{"compound": "TeSe", "space_group": "P1", "method": "r2SCAN+rVV10", "net spin moment [μB/atom]": 0.0}
{"compound": "CaHf4N6", "space_group": "Cmcm", "method": "GGA-PBEsol", "net spin moment [μB/atom]": 0.0}
{"compound": "quartz-type GeO2", "method": "r²SCAN", "net spin moment [μB/atom]": 0.0}
{"compound": "rhombohedral V14N15", "space_group": "R-3m", "method": "r²SCAN", "remark": "the magnetic order is undecided", "net spin moment [μB/atom]": 0.0}
{"compound": "LuMnP", "space_group": "Pnma", "method": "r²SCAN", "net spin moment [μB/atom]": 1.0}
{"compound": "rhombohedral Mo3Tl2O12", "space_group": "R-3", "method": "r2SCAN+U", "net spin moment [μB/atom]": 0.0}
{"compound": "triclinic Al5MnEr6O18", "space_group": "P-1", "method": "r2SCAN0", "remark": "4f moments left out; the magnetic order is undecided", "net spin moment [μB/atom]": 0.1}
{"compound": "VW4As", "space_group": "I4/mmm", "method": "r²SCAN", "net spin moment [μB/atom]": 0.0}
{"compound": "monoclinic Cu11O12", "space_group": "C2/m", "method": "r2SCANh", "remark": "the magnetic order is undecided", "net spin moment [μB/atom]": 0.0}
{"compound": "ScZr2Au2", "space_group": "I4/mmm", "method": "r²SCAN", "net spin moment [μB/atom]": 0.0}
{"compound": "tetragonal BeHgTe2", "space_group": "P42/m", "method": "r2SCAN+rVV10", "net spin moment [μB/atom]": 0.0}
{"compound": "Tl2Mg12Cd4InAlSe18", "space_group": "Pm", "method": "r²SCAN", "net spin moment [μB/atom]": 0.0}
{"compound": "trigonal GeSb4Se7", "space_group": "P-3m1", "method": "vdW-DF-cx", "net spin moment [μB/atom]": 0.0}
{"compound": "wolframite TaInO4", "method": "r²SCAN", "net spin moment [μB/atom]": 0.0}
{"compound": "La4Cu2Te3", "space_group": "C2/m", "method": "GGA-PBEsol", "net spin moment [μB/atom]": 0.0}
{"compound": "Ni3ZnN", "space_group": "Pm-3m", "method": "r²SCAN", "net spin moment [μB/atom]": 0.0}
{"compound": "tetragonal RhNa4H4F", "space_group": "I4/m", "method": "r²SCAN", "net spin moment [μB/atom]": 0.0}
{"compound": "Y2Mg3Pb3", "space_group": "P63/mcm", "method": "r²SCAN", "net spin moment [μB/atom]": 0.0}
{"compound": "cubic Ni16Y6Si7", "space_group": "Fm-3m", "method": "r²SCAN", "net spin moment [μB/atom]": 0.0}
{"compound": "orthorhombic AlAgS2", "space_group": "Pna21", "method": "HSE", "net spin moment [μB/atom]": 0.0}
{"compound": "tetragonal Ti3La2Cs2O10", "space_group": "I4/mmm", "method": "r2SCAN+U+rVV10", "net spin moment [μB/atom]": 0.0}
{"compound": "rhombohedral VNb4Ti4Na2N11", "space_group": "R-3m", "method": "r²SCAN", "remark": "the magnetic order is undecided", "net spin moment [μB/atom]": 0.0}
{"compound": "rhombohedral SnGa2Co2Ge", "space_group": "R3m", "method": "GGA-PBEsol", "net spin moment [μB/atom]": 0.0}
{"compound": "Zn4In6Se13", "space_group": "I-43m", "method": "r²SCAN", "net spin moment [μB/atom]": 0.0}